Crystal	Symmetry	Theory	Formation energy from the elements [eV/atom]	expt.
CsClO3	R3m	r2SCAN meta-GGA	-0.83	formation enthalpy -395.8 kJ/mol (single crystal, 298 K)